Within r²SCAN, CaBiH in #129 is found to have a formation enthalpy of -0.6 eV/atom. Within optB86b-vdW, NbSe2Cl2 in C2/m is found to have a volumetric mass density of 4.59 g/cc and an E$_{hull}$ (compound itself excluded from the hull) of -4 meV/atom. Ba(N$_{3}$)Cl in #119 was studied in r²SCAN, where its magnetic moment per atom equals 0.0 μB per atom. Within r²SCAN, KCuH$_{2}$ in #166 is found to have a formation enthalpy of 0.0 eV/atom.